Computed values

When trigonal PtSi2P4 (P-3) is calculated with r2SCAN+rVV10, the calculated direct band gap is 1.33 eV.

We ran r²SCAN on FeAl2Si (P63/mmc) (no spin) and found that its V/N is 13 Å³ per atom.